Relaxed structures from a DFT study of interstitial N near the interface of SiO2 on Si3N4

They can include metastable forms and reference structures, such as a clean host or a free molecule. Learned potentials proposed many of the starting structures, and made any amorphous part.

A periodic cell (H22N163O150Si194, net moment 1 μB), relaxed in HSE06:
529
Lattice="11.3 11.3 0 -11.3 11.3 0 0.0291 0.0511 25.4063" pbc="T T T"
O -4.994 10.149 0.137
O 6.306 10.143 0.138
Si -4.432 8.628 0.242
Si 6.871 8.623 0.244
N 1.799 6.48 0.349
Si -8.083 9.733 0.306
Si 3.222 9.729 0.308
O -0.805 10.59 0.34
O 10.501 10.586 0.322
O -2.282 5.899 0.358
N -0.577 7.875 0.439
O -2.294 17.208 0.366
N 1.797 17.776 0.351
N -0.578 19.169 0.439
Si -1.657 2.259 0.692
Si -1.663 13.557 0.706
O 5.003 5.921 0.792
N -7.104 8.374 0.81
N 4.198 8.368 0.815
O 4.998 17.226 0.792
O -0.209 2.957 0.948
N 1.683 9.273 0.881
N 1.68 20.569 0.88
O -0.215 14.255 0.956
Si 1.16 2.031 1.06
N -7.519 11.149 1.087
N 3.785 11.146 1.086
Si 1.156 13.332 1.067
Si -5.165 16.098 1.083
Si 6.132 16.106 1.082
N -2.99 3.103 1.288
Si 3.486 3.839 1.326
Si -5.788 10.914 1.282
Si 5.516 10.913 1.282
N -2.999 14.399 1.298
Si 3.486 15.139 1.324
Si -1.285 6.62 1.408
Si -1.287 17.916 1.414
N -5.028 12.34 1.622
N 6.278 12.341 1.612
O -8.738 13.85 1.677
O 2.562 13.85 1.677
N -6.205 14.816 1.724
N 5.096 14.819 1.72
N -4.672 7.968 1.826
N 6.633 7.964 1.831
N -2.029 12.18 1.846
N 9.273 12.178 1.822
Si -0.673 11.134 1.896
Si 10.628 11.132 1.878
N -0.087 5.518 2.004
Si 1.532 6.141 1.969
N -0.091 16.81 2.005
Si 1.527 17.439 1.971
Si -3.523 12.9 2.083
Si 7.784 12.903 2.069
N 0.687 0.885 2.208
N 0.682 12.189 2.222
N 2.722 4.97 2.337
N 2.721 16.271 2.334
N -4.182 5.289 2.426
Si -6.265 8.422 2.372
Si 5.039 8.42 2.375
N -4.185 16.583 2.432
Si 1.313 9.2 2.578
Si 1.308 20.495 2.575
Si -5.779 13.459 2.723
Si 5.528 13.461 2.712
Si -3.257 3.9 2.797
N -6.091 10.061 2.797
N 5.211 10.06 2.798
Si -3.261 15.195 2.81
Si -3.901 6.93 2.95
N -2.145 7.118 2.891
H -1.017 9.059 2.947
N -0.307 9.778 2.866
Si -7.54 11.024 2.881
Si 3.762 11.023 2.878
N -2.146 18.398 2.906
N -0.312 21.078 2.851
Si -3.901 18.222 2.954
H -1.024 20.363 2.95
N 1.484 7.55 3.077
N 1.473 18.846 3.083
N -4.224 13.849 3.416
N 7.083 13.851 3.403
Si -0.312 4.625 3.453
H 3.629 6.894 3.47
N -8.91 10.184 3.508
N 2.392 10.188 3.516
Si -0.314 15.912 3.454
H 3.623 18.196 3.47
N -6.991 12.569 3.631
N 4.314 12.569 3.614
N 0.879 3.425 3.736
N -1.802 3.859 3.732
N -6.896 7.495 3.685
N 4.41 7.491 3.688
N 0.885 14.723 3.736
N -1.802 15.141 3.739
Si 0.714 1.692 3.82
Si 2.383 4.238 3.844
Si 0.715 12.995 3.834
Si 2.387 15.54 3.841
H -1.562 1.88 4.111
H -1.569 13.142 4.098
N -0.827 1.272 4.435
Si -1.639 6.73 4.526
N -0.82 12.582 4.471
Si -1.643 17.993 4.539
N -0.136 6.004 4.639
N -4.474 7.391 4.572
N 6.831 7.362 4.583
N -0.134 17.282 4.644
N 2.414 5.664 4.727
Si 1.348 6.92 4.719
N 2.416 16.961 4.729
Si 1.343 18.21 4.727
N -9.339 12.436 4.896
N 1.973 12.445 4.898
N 3.431 3.523 4.991
N 3.447 14.827 4.976
N -2.859 5.57 5.103
Si -9.401 10.71 5.094
Si 1.901 10.723 5.103
Si -7.778 13.159 5.102
Si 3.536 13.165 5.079
N -2.856 16.829 5.13
Si -6.056 7.216 5.153
Si 5.246 7.203 5.158
H 7.473 13.744 5.165
H -3.883 13.755 5.194
Si -2.256 4.038 5.448
Si -2.255 15.296 5.461
N 0.346 10.427 5.705
N 0.336 21.698 5.667
N -2.028 7.796 5.837
Si -1.001 11.618 5.812
Si 10.296 11.59 5.762
N -2.029 19.049 5.85
Si -3.508 6.866 5.911
N 8.117 13.993 5.925
Si -3.513 18.128 5.926
Si 3.304 4.985 5.957
N 4.86 5.668 6.02
N -3.242 13.997 5.958
Si 3.315 16.282 5.953
N 4.865 16.979 6.009
N 1.862 7.696 6.205
N -8.236 10.127 6.24
N 8.947 10.644 6.248
N 1.862 18.973 6.219
N 3.065 10.149 6.257
N -2.373 10.696 6.29
H 5.574 10.672 6.274
H -0.476 5.052 6.392
H -5.759 10.669 6.417
H -0.398 16.223 6.357
N 5.066 8.279 6.546
N -6.235 8.279 6.551
N 4.21 12.828 6.641
N -1.088 15.54 6.646
N -1.137 4.335 6.664
N -7.139 12.826 6.682
Si -7.946 8.508 6.8
Si 3.356 8.521 6.79
Si -1.998 9.096 6.897
Si 4.336 11.123 6.902
Si -1.99 20.356 6.886
Si -7.032 11.123 6.967
N -0.572 0.835 7.305
N 2.277 5.164 7.367
N -4.29 6.566 7.382
Si 0.379 10.652 7.414
N -0.551 12.146 7.351
N 2.295 16.426 7.372
Si -5.519 16.568 7.431
Si 5.811 16.578 7.403
N -4.305 17.845 7.397
Si 0.354 21.924 7.374
Si -3.856 13.787 7.54
Si 7.499 13.778 7.502
N -5.259 14.839 7.639
N 6.101 14.856 7.551
Si 1.832 6.788 7.733
N 7.704 9.146 7.724
N -3.607 9.164 7.729
Si -3.338 10.897 7.75
Si 8.012 10.876 7.712
Si 1.847 18.055 7.743
Si -4.972 8.138 7.845
Si 6.329 8.132 7.844
N 6.835 12.142 7.821
N -4.531 12.168 7.91
N -0.533 20.563 7.945
N -0.532 9.292 7.958
Si 4.733 13.854 8.008
N -9.678 11.498 8.142
Si -6.644 13.842 8.083
Si -1.053 3.798 8.245
N 0.574 3.151 8.264
N 3.168 7.688 8.315
N 1.623 11.516 8.261
N 0.602 14.423 8.334
Si -1.032 15.066 8.252
N 3.18 18.96 8.321
Si 0.522 1.486 8.402
N -2.37 2.708 8.495
Si 0.483 12.769 8.516
N -2.404 14.027 8.505
Si 1.941 4.062 8.625
N 4.293 10.837 8.625
Si 1.996 15.317 8.645
N -7.102 10.837 8.691
N 4.94 16.829 8.839
N 4.897 5.539 8.851
N 0.584 6.944 8.927
N -8.054 14.384 8.878
N 3.334 14.358 8.869
N 0.6 18.227 8.936
N -2.486 11.173 9.21
N 8.876 11.156 9.171
Si -5.665 11.67 9.231
Si 5.733 11.677 9.164
Si 0.252 8.595 9.293
Si 0.251 19.878 9.292
Si 4.296 7.015 9.435
Si 2.702 10.88 9.409
Si -8.718 10.959 9.431
Si 4.321 18.298 9.433
N -5.677 8.143 9.458
N 5.615 8.145 9.453
N -1.093 4.865 9.588
Si -1.998 12.784 9.61
Si 9.405 12.751 9.572
N 5.292 13.22 9.592
N -1.051 16.131 9.59
H -6.038 16.276 9.609
H 5.34 16.286 9.595
N -6.23 13.157 9.703
N 1.732 9.514 9.884
N 1.693 20.83 9.863
N -0.217 1.259 9.962
N -0.349 12.552 10.025
H -1.933 4.817 10.145
H -1.934 16.232 10.067
N 1.688 4.833 10.155
Si 0.232 5.747 10.199
N 1.761 16.126 10.153
Si 0.282 17.01 10.197
N -4.887 10.647 10.308
N 6.47 10.653 10.275
Si -7.759 13.595 10.413
Si 3.83 13.658 10.382
Si -3.316 11.184 10.693
Si 8.057 11.165 10.664
N 2.9 12.19 10.659
N -8.903 12.281 10.669
Si -5.459 9.132 10.846
Si 5.862 9.146 10.826
N -0.406 8.681 10.867
N -0.39 19.947 10.882
N 3.84 6.5 11.022
H -2.522 7.055 11.05
N -2.991 12.895 10.992
N 8.443 12.861 10.969
N 3.896 17.793 11.028
H -2.489 18.297 11.033
Si 2.902 5.031 11.34
N 1.901 12.854 11.31
Si 2.982 16.313 11.333
Si 0.641 0.841 11.364
Si 1.146 9.222 11.468
Si 0.333 12.175 11.531
Si 1.174 20.485 11.46
N -7.671 14.781 11.705
N 3.851 14.834 11.66
N -0.144 6.27 11.835
Si -1.341 7.557 11.765
N -0.111 17.519 11.83
Si -1.314 18.8 11.76
O 7.039 8.743 11.902
O -4.282 8.751 11.935
N -6.852 9.16 11.917
N 4.465 9.174 11.893
N 8.695 10.743 12.224
Si -7.532 7.618 12.319
Si 3.748 7.645 12.305
N -10.373 10.652 12.264
N 0.807 10.65 12.3
N -2.676 10.796 12.26
N 2.026 8.039 12.416
N 2.04 19.288 12.4
Si -2.4 12.518 12.535
Si 9.078 12.453 12.48
N -0.52 1.575 12.587
N -0.732 12.926 12.697
O 2.214 5.435 12.769
O 2.27 16.693 12.759
Si 1.137 6.635 12.935
O -5.73 16.019 12.943
Si 1.17 17.877 12.924
Si -3.92 9.945 13.021
Si 7.42 9.93 12.987
N 6.07 11.06 13.022
O 5.682 16.041 12.982
N -5.274 11.058 13.054
N -1.697 8.21 13.311
Si -6.734 10.218 13.325
Si 4.584 10.243 13.299
Si -6.838 14.844 13.26
Si 4.577 14.855 13.261
N -1.694 19.433 13.305
H -1.137 9.038 13.485
O -8.082 11.089 13.533
O 3.203 11.077 13.488
H -1.123 20.245 13.51
O -6.028 13.512 13.614
O 5.42 13.542 13.617
N 4.642 7.055 13.738
O 8.041 12.923 13.661
O -3.408 12.991 13.72
N -6.634 7.042 13.76
Si -9.642 10.717 13.797
Si 1.632 10.757 13.788
Si -5.259 5.981 13.944
O -3.821 6.776 13.916
Si -5.314 17.255 13.905
O -3.863 18.035 13.868
Si -4.915 12.441 13.995
Si 6.512 12.432 13.953
Si 0.097 1.867 14.131
O 1.162 3.069 14.193
Si 0.031 13.229 14.175
O 1.114 14.418 14.206
O 0.809 6.898 14.511
Si -2.878 7.978 14.53
O 0.836 18.138 14.502
Si -2.901 19.219 14.498
O 3.547 3.777 14.621
N 7.556 9.42 14.631
O -10.405 11.847 14.625
O 0.869 11.908 14.591
O 3.572 15.027 14.576
N -3.763 9.456 14.667
O 1.443 9.459 14.704
O 1.452 20.694 14.668
N -6.487 9.529 14.909
N 4.835 9.551 14.882
O -1.065 2.152 15.194
Si -6.804 7.901 15.249
Si 4.497 7.924 15.226
O -1.09 13.522 15.272
O -5.123 16.466 15.318
Si 2.206 3.296 15.423
O -5.081 5.189 15.357
Si 2.216 14.594 15.396
Si 1.503 19.29 15.448
Si 1.498 8.042 15.454
O -5.001 11.822 15.502
O 6.405 11.813 15.461
Si 6.279 10.177 15.617
Si -5.06 10.18 15.65
O 3.023 7.651 15.799
O 3.024 18.905 15.814
O -2.2 19.03 15.939
O -2.173 7.798 15.969
O -8.905 13.18 16.245
O 2.403 13.174 16.217
O 5.601 7.4 16.32
O -5.7 7.408 16.354
O 1.489 4.368 16.453
O 1.516 15.656 16.463
Si -4.973 5.997 16.744
Si -4.996 17.273 16.707
Si -1.077 1.987 16.793
O -0.822 5.809 16.843
O -0.829 17.061 16.84
O 0.815 8.24 16.896
Si -1.065 13.296 16.86
O 0.811 19.516 16.882
Si -2.003 6.827 17.248
O 6.146 9.958 17.231
O -2.552 12.837 17.21
O 8.738 12.838 17.161
Si -2.022 18.075 17.229
O 0.071 0.972 17.277
O -5.165 9.952 17.262
O 0.087 12.257 17.273
O -3.507 17.406 17.334
Si 0.177 4.67 17.4
O -3.487 6.16 17.364
Si -9.625 12.193 17.371
Si 1.694 12.2 17.36
Si 0.207 15.961 17.419
O -0.758 3.373 17.519
O -9.353 10.568 17.474
O 1.971 10.579 17.48
O -0.702 14.652 17.622
O -5.852 16.422 17.738
O 5.479 16.437 17.772
Si 1.218 9.262 18.102
Si 1.21 20.539 18.091
O -6.629 14.086 18.379
O 4.696 14.094 18.383
Si 7.971 13.08 18.55
Si -5.476 10.763 18.637
Si 5.832 10.764 18.608
Si -3.346 13.086 18.579
O -4.042 14.548 18.599
O 7.283 14.546 18.601
O -1.657 18.806 18.643
O -1.632 7.539 18.668
O -0.2 9.718 18.746
O -4.479 11.995 18.73
O 6.834 11.993 18.706
O -9.044 12.859 18.731
O 2.275 12.883 18.711
Si -5.515 15.209 18.734
Si 5.812 15.21 18.75
O -0.215 20.982 18.728
O -6.931 11.453 18.778
O 4.381 11.463 18.756
O 0.569 5.082 18.896
O 0.605 16.429 18.899
Si -7.482 12.936 19.136
Si 3.834 12.944 19.128
O 2.096 8.411 19.195
O 2.093 19.697 19.189
Si -1.333 20.134 19.537
Si -1.317 8.87 19.556
O -2.274 12.806 19.743
O 9.048 12.786 19.708
O -2.736 9.597 19.79
O 8.553 9.569 19.77
O 6.03 9.832 19.924
O -5.266 9.835 19.953
O 3.831 6.573 20.216
O -5.574 15.929 20.171
O 5.747 15.917 20.193
O 3.841 17.868 20.214
Si 0.729 4.97 20.495
Si 2.497 7.477 20.476
Si 0.74 16.279 20.5
Si 2.507 18.773 20.477
O 1.835 3.815 20.722
O -7.388 13.409 20.675
O 3.914 13.407 20.671
O 1.836 15.111 20.721
O 1.305 6.442 20.909
Si -3.929 9.846 20.873
Si 7.363 9.836 20.851
O 1.321 17.742 20.935
O -0.708 20.035 21.045
Si 4.831 5.617 21.081
O -0.692 8.764 21.062
Si 4.839 16.912 21.086
Si 8.965 12.279 21.241
O -0.652 4.544 21.287
Si -2.342 12.295 21.273
O -0.645 15.848 21.285
Si 3.126 3.246 21.508
O -3.64 11.324 21.525
O 7.659 11.318 21.49
Si 3.128 14.542 21.507
O 10.229 11.348 21.609
O -1.067 11.373 21.631
O 2.863 8.458 21.722
O 2.876 19.76 21.719
O 3.986 4.545 21.96
O -5.508 6.531 21.984
O 5.79 6.529 21.981
O -4.026 8.705 22.017
O 7.259 8.706 22.006
O 8.964 13.697 22.029
O 3.986 15.842 21.96
O -2.343 13.713 22.058
Si -0.471 21.243 22.132
Si -0.462 9.97 22.15
O 1.115 10.274 22.381
O 1.105 21.551 22.361
Si -1.263 3.546 22.453
Si -1.256 14.859 22.461
O -8.645 13.766 22.815
O 2.657 13.763 22.816
Si -4.489 7.399 22.878
Si 6.807 7.4 22.875
O -0.017 2.687 22.995
Si -9.119 9.205 22.963
Si 2.183 9.211 22.968
O -0.015 13.99 22.996
O -3.21 6.483 23.28
O -3.213 17.785 23.278
O -1.169 9.47 23.51
O -1.173 20.748 23.497
Si 1.402 2.946 23.68
O -1.98 4.322 23.684
Si 1.405 14.245 23.683
O -1.962 15.641 23.694
O 1.449 4.623 23.753
O 1.271 8.153 23.798
O 1.451 15.922 23.753
O 1.274 19.446 23.797
O 3.676 6.547 24.013
O 3.674 17.849 24.012
O -8.091 9.832 24.061
O 3.22 9.825 24.064
Si -2.966 5.361 24.435
N -5.188 7.786 24.394
N 6.113 7.783 24.394
Si -2.966 16.667 24.438
Si 2.538 5.508 24.584
Si 2.539 16.808 24.585
H -1.744 1.829 24.726
H -1.753 13.123 24.741
O 1.499 1.892 24.907
O 1.495 13.194 24.913
O -4.376 4.769 25.021
O -4.372 16.064 25.022
Si -6.595 7.169 25.136
Si 4.707 7.164 25.138
Si -1.342 9.273 25.098
Si -1.34 20.565 25.088
O 3.353 4.241 25.185
O 3.354 15.541 25.183
Si 1.077 7.997 25.389
O -2.858 8.884 25.36
O 8.443 8.883 25.359
Si 1.076 19.293 25.388
